Calculated properties

According to hybrid DFT (HSE06), O-deficient site (V_O) with 2 F added, close to the a-HfO$_{2}$/a-SiO$_{2}$ interface (5.5 Å from interface 1 on the amorphous HfO$_{2}$ side) (remark: one site in one model; shallow levels aren't counted) has a stable charge across the gap of amorphous HfO2 of 0.00 e.

According to binary-encounter-Bethe (BEB) theory on G0W0 levels//ωB97X-D3(BJ), gaseous Ti(C5Me5)(OMe)3 (name: trimethoxo(pentamethylcyclopentadienyl)titanium) (remark: not checked against measurements) has a peak total electron-impact ionization cross section of 46.2 Å² and an electron energy at the peak of the ionization cross section of 76 eV.

According to HISS, a near-interface Ge dangling bond backed by three Ge, GeO$_{2}$ on Ge(001) (0.9 Å into the Ge from interface 1, total charge 0, reaction: among the atoms of Ge• + NH3, a step that breaks Ge-Ge and N-H and forms Ge-H and Ge-N) (remark: one path at one site in one model; an end point may not be fully relaxed; may include a change elsewhere in the stack; not checked against measurements) has an energy of the initial state relative to the neutral dangling bond alone and NH3 in the gas of -0.22 eV.

According to DFT (r2SCAN), an O atom (bonded to 1 Ga and 3 Zn; 3.35 Å from the defect) at an O vacancy (charge +2; the missing O was bonded to 1 In and 3 Zn; nearest metals Zn at 2.0 Å, Zn at 2.0 Å, In at 2.4 Å, Zn at 2.5 Å and Zn at 2.9 Å) in amorphous indium gallium zinc oxide with an atomic ratio of In:Ga:Zn = 1:3:6 (remark: such values missed their lab check; a learned potential made the glass) has a quadrupole coupling C_Q of ¹⁷O of 1.23 MHz and a field-gradient asymmetry η of 0.79.

At the hybrid DFT (HSE06) level, extra H atom at an interstitial site near the amorphous HfO$_{2}$/amorphous In$_{2}$O$_{3}$ interface (depth of 3.4 Å in amorphous HfO$_{2}$ from interface 1, 1 O neighbor(s) in charge state +1, 2 Hf neighbor(s) in charge state -1) (remark: one site in one model; one charge is only metastable; its depth differs with its charge; this method missed its lab check; includes rebonding) shows a vertical level above valence band of amorphous In2O3 (charge 0 to +1) of 0.06 eV, a relaxation energy after the vertical transition (charge 0 to +1) of 5.82 eV and a mass-weighted displacement ΔQ between the charge states (+1/0) of 16.9 amu^½ Å.

According to HISS, an O vacancy near the interface of SiO$_{2}$ on relaxed Si$_{0.25}$Ge$_{0.75}$(001) (SiO$_{2}$ (amorphous), 1.5 Å in from interface 1, site with silicon coordination 2, μ$_{e}$ at the Si$_{0.25}$Ge$_{0.75}$ valence band top, energy referred to O$_{2}$ molecules) (remark: one site in one model; not converged with the cell's size; not checked against measurements) has a formation energy (charge +2) of 7.16 eV.

According to hybrid DFT (HSE06), H at an interstitial site adjacent to the Y vacancy in C-type Y$_{2}$O$_{3}$ (charge -1, spin 1/2, on the Y site with 6 O at a mean 2.28 Å, about C1 symmetry, nucleus: Y with 6 O at 2.21 to 2.35 Å, 2.34 Å from the atom with the most spin) (remark: this charge is never the stable one) has a net spin on the atom (in its Voronoi cell) of -0.007 electrons, a net s spin on the atom (in its PAW sphere) of -0.001 electrons, a net p spin on the atom (in its PAW sphere) of -0.005 electrons and a net d spin on the atom (in its PAW sphere) of -0.009 electrons.

At the HSE06 on r2SCAN geometries level, an extra Mg atom in amorphous Si4O5N2 (charge +1, Fermi level at mid-gap, mean over cells' lowest sites) (remark: not checked against measurements; a learned potential made the glass) shows a solution energy (against a free Mg atom) of -1.29 eV.

At the r2SCAN+rVV10 on rev-vdW-DF2 geometries level, an ordered monolayer of the phosphonic acid C12H27O3P (R-PO(OH)2 → RPO3H* + ½ H2, R = dodecyl) on pristine Ta-terminated θ-TaN (0001) surface (grafting density 4.48 molecules/nm², 1 per simulation cell) (remark: not checked against measurements) shows a work function of the uncoated surface of 5.25 eV.

At the PBEsol ΔSCF on r2SCAN+rVV10 geometries level, an F atom (bonded to 3 Cu of the surface) of the adsorbed product of the step MoF6 → MoF5* + F* on pristine Cu(111) (coverage 1.14 × 10¹⁴ cm⁻²) (remark: not checked against measurements; may be in another magnetic state; the product may have lower forms) shows a core-level F 1s binding-energy shift (relative to F bonded to Mo in gaseous MoF6, after adding the adsorbate-free surface's work function) of -5.23 eV.

According to transition-state theory on ωB97M-V//r2SCAN+rVV10 with a CCSD(T) cluster correction, the reaction H(g) + SiH2Cl* → SiH2* + HCl(g) (abstraction by a radical) at a surface Si atom on otherwise H-terminated 4H-SiC(0001) (H on an adjacent Si, 0.98 nm² surface cell) (remark: r2SCAN+rVV10 missed its lab check on barriers) has a log10 of the rate of crossing the barrier in s⁻¹ (from the gas at 1 Torr, per free site, 1100 °C) of 3.2, a log10 of the rate of crossing the barrier in s⁻¹ (from the gas at 1 Torr, per free site, 1350 °C) of 3.6 and a log10 of the rate of crossing the barrier in s⁻¹ (from the gas at 1 Torr, per free site, 1600 °C) of 3.9.

According to LAK on r2SCAN geometries, an O atom (bonded to 2 In, 1 Ga and 1 Zn; 3.11 Å from the defect) at an O vacancy (charge +2; the missing O was bonded to 2 In and 1 Ga; nearest metals In at 2.0 Å, Ga at 2.1 Å, In at 2.7 Å, Zn at 3.1 Å and Ga at 3.1 Å) in amorphous indium gallium zinc oxide with an atomic ratio of In:Ga:Zn = 4:1:1 (remark: such values missed their lab check; a learned potential made the glass) has a quadrupole coupling C_Q of ¹⁷O of 1.70 MHz.

At the DFT (PBEsol) level, HfO$_{2}$ (#29) (polar o-phase (b < c < a setting), (110)[001] shear, remaining stresses relaxed) shows a true shear stress (at 9.6% shear strain) of 7.54 GPa and a true shear stress (at 10.1% shear strain) of 7.51 GPa.

According to r2SCAN-D4/SMD//B3LYP-D4, the Si(OSiH$_{3}$)$_{2}$(SiH$_{3}$)-H cluster (model of silicon's native oxide) with its Si-H bond oxidized by H$_{2}$SO$_{5}$ in water (extra explicit H2O: 3, etchant: 1 M and preassociated, oxidation: multistep) (remark: this method missed its lab check; the change with temperature is unreliable) has a log10 of the Eyring rate per bond in s⁻¹ (80 °C, 1 mol/L of preassociated etchant) of -1.0 and a log10 of the Eyring rate per bond in s⁻¹ (130 °C, 1 mol/L of preassociated etchant) of -0.5.

According to r2SCAN-D4/SMD//B3LYP-D4, the reaction of HF with Si(OH)$_{2}$F–GeH$_{3}$ (model compound for SiGe) that cleaves the Si–Ge linkage in aqueous solution (with 3 extra explicit water molecules and 1 M etchant, via an associative route) (remark: this method missed its lab check; ωB97M-V's barriers for Ge and SiGe are far above those from measured etch rates) has a Gibbs energy barrier at 25 °C (largest rise from the reactants or any minimum reached first) of 56.2 kJ/mol and a log10 of the Eyring rate per bond in s⁻¹ (25 °C, 1 mol/L of etchant) of 3.0.

According to a mean-field microkinetic model on optB88-vdW//rev-vdW-DF2 (worse than guessing on published processes), thermal ALD of CuAl2 on Al/Cu-terminated θ-CuAl2(101) from Cu(P(CH3)3)(acac), then AlI3, then H2 (doses: 10 Pa for 2 s then 100 Pa for 10 s then 100 Pa for 10 s, with 5 s purges, acac: acetylacetonate) (remark: this model missed its lab check; growth from the precursor alone may be false; the precursor already loosens a ligand as it lands; the model has no sink for the precursor's carbon, so any that stays limits growth; saturation is unsure, as dense layers rebuild the surface; no growth of CuAl2, with solid C favoured; that may be false, as this functional puts deposition too far uphill; not yet steady) has a net Al growth per cycle (200 °C) of -0.073 atoms/nm², a net Cu growth per cycle (200 °C) of -0.014 atoms/nm², a net Al growth per cycle (300 °C) of 0.00 atoms/nm² and a net Cu growth per cycle (300 °C) of 0.014 atoms/nm².